Computed values

We ran the study of doping limits (r2SCAN, against HSE06's band edges) on BaSr3Ti4O12 (P4/mmm) and found that its n-type doping limit below the conduction-band bottom is -1.20 eV and its p-type doping limit above the valence-band top is 1.16 eV.

When GaAl7N8 (Cm) is calculated with the study of doping limits (r2SCAN, against HSE06's band edges), the n-type doping limit below the conduction-band bottom is 0.12 eV, the p-type doping limit above the valence-band top is 0.27 eV and the higher doping limit is 0.27 eV.

When PbSn4Te5 (I4/mmm) is calculated with the study of doping limits (r2SCAN+rVV10, against HSE06's band edges), the n-type doping limit below the conduction-band bottom is 0.333 eV and the p-type doping limit above the valence-band top is -0.85 eV.

When CsDyZnSe3 (Cmcm) is calculated with the study of doping limits (r2SCAN, against HSE06's band edges), the n-type doping limit below the conduction-band bottom is 0.58 eV, the p-type doping limit above the valence-band top is -0.23 eV and the higher doping limit is 0.58 eV.

When Ca3Ga3N5 (P-1) is calculated with the study of doping limits (r2SCAN, against HSE06's band edges), the n-type doping limit below the conduction-band bottom is 0.18 eV, the p-type doping limit above the valence-band top is 0.91 eV and the lower doping limit is 0.18 eV.

We ran the study of doping limits (r2SCAN, against HSE06's band edges) on spinel CdAl2O4 (Fd-3m) and found that its n-type doping limit below the conduction-band bottom is 0.94 eV and its p-type doping limit above the valence-band top is 2.49 eV.

When AlSiCN (P3m1) is calculated with the study of doping limits (r2SCAN+rVV10, against HSE06's band edges), the n-type doping limit below the conduction-band bottom is 0.70 eV and the p-type doping limit above the valence-band top is 0.71 eV.

When Zn2TaN3 (Cmc21) is calculated with the study of doping limits (r2SCAN, against HSE06's band edges), the n-type doping limit below the conduction-band bottom is 0.30 eV, the p-type doping limit above the valence-band top is 1.26 eV and the lower doping limit is 0.30 eV.

When orthorhombic MgGeN2 (Pna21) is calculated with the study of doping limits (r2SCAN+rVV10, against HSE06's band edges), the n-type doping limit below the conduction-band bottom is 0.64 eV, the p-type doping limit above the valence-band top is 1.13 eV and the higher doping limit is 1.13 eV.

We ran the study of doping limits (r2SCAN, against HSE06's band edges) on MgInAlTe4 (I-4) and found that its n-type doping limit below the conduction-band bottom is 0.52 eV, its p-type doping limit above the valence-band top is 0.81 eV and its lower doping limit is 0.52 eV.

We ran the study of doping limits (r2SCAN, against HSE06's band edges) on CuCd2GaS4 (Cm) and found that its n-type doping limit below the conduction-band bottom is 0.14 eV, its p-type doping limit above the valence-band top is 0.39 eV and its higher doping limit is 0.39 eV.

We ran the study of doping limits (r2SCAN+rVV10, against HSE06's band edges) on Ho2PoS2 (Immm) and found that its n-type doping limit below the conduction-band bottom is -0.18 eV and its p-type doping limit above the valence-band top is 0.61 eV.

We ran the study of doping limits (r2SCAN, against HSE06's band edges) on LiGe3SbTe5 (R3m) and found that its n-type doping limit below the conduction-band bottom is 1.03 eV and its p-type doping limit above the valence-band top is 0.26 eV.

We ran the study of doping limits (r2SCAN+rVV10, against HSE06's band edges) on tetragonal LaBiOS2 and found that its n-type doping limit below the conduction-band bottom is -0.45 eV and its p-type doping limit above the valence-band top is 0.69 eV.

We ran the study of doping limits (r2SCAN+rVV10, against HSE06's band edges) on Hg3BeSe4 (P-43m) and found that its n-type doping limit below the conduction-band bottom is -0.31 eV.

When Ca2AlTaO6 (P21/c) is calculated with the study of doping limits (r2SCAN, against HSE06's band edges), the n-type doping limit below the conduction-band bottom is 1.00 eV and the p-type doping limit above the valence-band top is 1.63 eV.

When Li2SiO3 (Cmc21) is calculated with the study of doping limits (r2SCAN+rVV10, against HSE06's band edges), the n-type doping limit below the conduction-band bottom is 0.91 eV and the p-type doping limit above the valence-band top is 0.99 eV.

We ran the study of doping limits (r2SCAN, against HSE06's band edges) on CdBeSe2 (I-42d) and found that its n-type doping limit below the conduction-band bottom is 0.183 eV and its p-type doping limit above the valence-band top is -0.38 eV.

When BaAg2SnS4 (I222) is calculated with the study of doping limits (r2SCAN, against HSE06's band edges), the n-type doping limit below the conduction-band bottom is 0.70 eV and the p-type doping limit above the valence-band top is -1.00 eV.

We ran the study of doping limits (r2SCAN, against HSE06's band edges) on CuCd2GaTe4 (I-42m) and found that its n-type doping limit below the conduction-band bottom is 0.37 eV, its p-type doping limit above the valence-band top is 0.23 eV and its lower doping limit is 0.23 eV.

When Li2MgZnN2 (R3m) is calculated with the study of doping limits (r2SCAN, against HSE06's band edges), the n-type doping limit below the conduction-band bottom is 1.10 eV and the p-type doping limit above the valence-band top is 0.62 eV.

When NdZnSbO (P4/nmm) is calculated with the study of doping limits (r2SCAN, against HSE06's band edges), the n-type doping limit below the conduction-band bottom is 0.32 eV, the p-type doping limit above the valence-band top is -0.98 eV and the lower doping limit is -0.98 eV.

We ran the study of doping limits (r2SCAN, against HSE06's band edges) on Zn2TeO5 (C2/c) and found that its n-type doping limit below the conduction-band bottom is 0.01 eV.

We ran the study of doping limits (r2SCAN+rVV10, against HSE06's band edges) on Cd2Sn2Sb3As (C2) and found that its n-type doping limit below the conduction-band bottom is -0.50 eV and its p-type doping limit above the valence-band top is -0.15 eV.

We ran the study of doping limits (r2SCAN, against HSE06's band edges) on Ca3Nb2O8 (I41/a) and found that its n-type doping limit below the conduction-band bottom is 0.42 eV.

When Ag2In2SiSe6 (Cc) is calculated with the study of doping limits (r2SCAN+rVV10, against HSE06's band edges), the n-type doping limit below the conduction-band bottom is 0.07 eV.

We ran the study of doping limits (r2SCAN, against HSE06's band edges) on K2Hf2O5 (Pnna) and found that its n-type doping limit below the conduction-band bottom is 1.75 eV.

When hexagonal GeSb4Te7 (P-3m1) is calculated with the study of doping limits (r2SCAN+rVV10, against HSE06's band edges), the n-type doping limit below the conduction-band bottom is 0.532 eV and the p-type doping limit above the valence-band top is -0.08 eV.

We ran the study of doping limits (r2SCAN+rVV10, against HSE06's band edges) on B1 SrTe and found that its n-type doping limit below the conduction-band bottom is -1.40 eV, its p-type doping limit above the valence-band top is -0.54 eV and its lower doping limit is -1.40 eV.

We ran the study of doping limits (r2SCAN, against HSE06's band edges) on rock salt SnTe (Fm-3m) and found that its n-type doping limit below the conduction-band bottom is 0.38 eV.

We ran the study of doping limits (r2SCAN+rVV10, against HSE06's band edges) on AgHg2GaTe4 (I-42m) and found that its n-type doping limit below the conduction-band bottom is -0.08 eV and its p-type doping limit above the valence-band top is 0.17 eV.

We ran the study of doping limits (r2SCAN+rVV10, against HSE06's band edges) on PdSeO4 (C2/c) and found that its n-type doping limit below the conduction-band bottom is 1.08 eV.